DFT results

crystal  case  method  remark  ¹⁷O quadrupole coupling constant (C_Q) [MHz]
amorphous InGaZnO4  O atom (bonded to 1 In, 2 Ga and 1 Zn; 2.80 Å from the defect) at an O vacancy holding one H (charge +1; as H on metal; the missing O was bonded to 2 Ga and 1 Zn; nearest metals Ga at 1.8 Å, Zn at 2.0 Å, Ga at 2.8 Å, In at 2.9 Å and In at 3.4 Å)  LAK on r2SCAN geometries  such values missed their lab check; a learned potential made the glass; includes a lasting rearrangement of the glass  2.52